| Formula | Space group | Case | Theory | Remark | Result |
|---|---|---|---|---|---|
| Ru₃CuAl₂ | P3̄m1 | (112̄0) facet, 4.2 Å film | DFT-r2SCAN | - | N(E) within ~0.2 eV of E_F 1.207 states/eV per atom |
| Zr₅Ge₃ | P6₃/mcm | Sn substitutional on Ge (Sn_Ge), 1 in 12 | optB88-vdW | - | N(E) within ~0.4 eV of E_F 0.560 states/eV per atom |
| LiO₂ | Pbca | (0 0 1) facet, 11.0 Å film | DFT-HSE06 | - | calculated E_g 2.1 eV |
| Ga8Sn | I4/mmm | (100) surface, 8.7 Å film | DFT-r2SCAN | - | N(E) within ~0.2 eV of E_F 0.351 states/eV per atom |
| TaWC2 | P-6m2 | (11-20) surface, 7.4 Å film | DFT-PBEsol | - | specific surface energy 3.5 J/m² |
| TaCl4 | C2/m | neutral Cl vacancy (site 3 of 3), 40-atom cell | HISS | - | calculated HOMO-LUMO gap 1.206 eV; total magnetic moment per cell 1 Bohr magnetons; max. atomic spin moment m_s 0.429 Bohr magnetons |
| Nb₂VAu | P4/mmm | (1 1 0) facet, 9.1 Å film | HISS | - | calculated E_g 0.0 eV |
| NbP2 | C2/m | (010) surface, 6.5 Å film | DFT-r2SCAN | - | average nearest-neighbor distance ⟨d_NN⟩ 2.380 angstrom; distance between the top and bottom atomic planes of the slab 4.960 angstrom; shortest nearest-neighbor distance 2.151 angstrom |
| Zr₄In₂N | I4₁/amd | Ta substitutional on Zr (Ta_Zr) (14-fold site), 1 in 16 | DFT-HSE06 | - | N(E) within ~0.4 eV of E_F 0.419 states/eV per atom |
| GeIn₂Te₄ | C2/m | - | r²SCAN+rVV10 | - | N(E) within ~0.4 eV of E_F 0.255 states/eV per atom |
| Y₂Ni₂Cu₃ | C2/m | neutral Cu antisite on the Ni site (Cu_Ni), 28-atom cell | DFT-PBEsol | - | mean outward NN displacement Δr around the defect 0.012 angstrom; max. displacement of host atoms 0.079 angstrom |
| ZrZn₃ | P6₃/mmc | (0001) facet, 4.3 Å film | r²SCAN+SOC | - | E_vac − E_F 4.4 eV |
| Sc₂PBi | R3̄m | neutral interstitial O (Oᵢ), 28-atom cell | DFT-PBEsol | - | N(E) within ~0.4 eV of E_F 0.495 states/eV per atom |
| KNaSr₂Br₆ | R3 | - | DFT-PBEsol | - | compression modulus 19 GPa |
| In₄P₃As | P3m1 | Sn substitutional on In (Sn_In) (site 4 of 8), 1 in 24 | DFT-HSE06 | - | calculated largest eigenvalue gap in the neighborhood of the Fermi level 0.713 eV; calculated HOMO-LUMO gap 0.000 eV |
| Ba2Nb2O7 | Cmc21 | Hf substituting for Nb (6-fold site), 1 in 8 | DFT-HSE06 | doubtful: two programs disagree under PBEsol | substitution energy E_sub 1.0 eV |
| Ti2V2W3 | R-3m | - | DFT-PBEsol | - | compression modulus 220 GPa |
| RbLiCl2 | P4/nmm | (100) surface, 11.8 Å film | WC | doubtful: it includes the strain energy of another functional's geometry | specific surface energy 0.2 J/m² |
| NbIr₃ | Pm3̄m | (3 1 1) facet, 3.5 Å film | DFT-r2SCAN | - | average nearest-neighbor distance ⟨d_NN⟩ 2.557 angstrom; distance between the top and bottom atomic planes of the slab 2.120 angstrom; shortest nearest-neighbor distance 2.504 angstrom |
| La₃Ni | Pnma | (1 0 0) facet, 7.0 Å film | PET-OMat-S (machine-learned potential) | - | specific surface energy 0.8 J/m² |
| Ca₃PdZn₈ | C2/m | (1 0 0) facet, 13.1 Å film | r²SCAN+D3(BJ)-ATM | - | N(E) within ~0.2 eV of E_F 0.399 states/eV per atom |
| Sr₂SbBr | R3̄m | neutral vacancy on the Sb sublattice (V_Sb), 28-atom cell, from the pure elements | DFT-PBEsol | doubtful | E_form 3.1 eV |
| TaVO₅ | P4/n | Mo substitutional on Ta (Mo_Ta), 1 in 4 | HLE17 | - | total magnetic moment per cell 0.995 Bohr magnetons; max. atomic spin moment m_s 0.638 Bohr magnetons |
| HfZr5TiN7 | Cm | P substituting for N (site 2 of 7), 1 in 21 | DFT-PBEsol | - | N(E) within ~0.4 eV of E_F 0.347 states/eV per atom |